B in place of one Rh atom 0.7 Å below the stepped Rh(211) surface, B relaxes off the site by BEEF-vdW on rescaled rev-vdW-DF2 geometries (remark: the same calculation in rev-vdW-DF2 missed its lab check on pure metals; metastable, as a structure with a displaced host atom lies lower) → ΔE_sub (B from BH3(g) − 3/2 H2(g), Rh to Rh(s)) -0.69 eV, energy of the impurity at this site relative to the same kind of site 4.5 Å deep (negative means more stable here) -0.96 eV